1. HfFePd6 [P4/mmm]: DFT (LDA) density of states within about 0.2 eV of the Fermi level 0.551 states/eV per atom, spin polarisation near the Fermi level -23.69 %, largest spin moment on one atom 3.336 μB, magnetocrystalline anisotropy (positive for an easy axis) 0.022 meV/atom, magnetocrystalline anisotropy per volume (positive for an easy axis) 0.248 MJ/m³, orbital moment of the most magnetic element 0.083 μB
2. Ac2Sc4O8IBr [#139]: MACE-MPA-0+D3(BJ) (machine-learned potential) elastic constant C11 195.6 GPa, elastic constant C12 43.26 GPa, elastic constant C13 16.25 GPa, elastic constant C33 57.57 GPa, elastic constant C44 -23.76 GPa
3. ZrSnSSe3 [#8]: r2SCAN+rVV10 volume 25.6 Å³/atom
4. C20H13Br2N [#2]: rVV10 formation energy -0.06 eV/atom
5. Ti3VAl2N2 [#164]: DFT (PBEsol) volume 12.5 Å³/atom
6. BaSn2O3 [#15], external pressure of 2 GPa: DFT (PBEsol) volume 19.6 Å³/atom
7. silver tricyanomethanide (AgC4N3) [#46], external pressure of 4 GPa: HSE06+D3(BJ) calculated smallest direct gap 4.575 eV
8. HfTa2S2Se4 [#156]: TASK density of states within about 0.2 eV of the Fermi level 0.529 states/eV per atom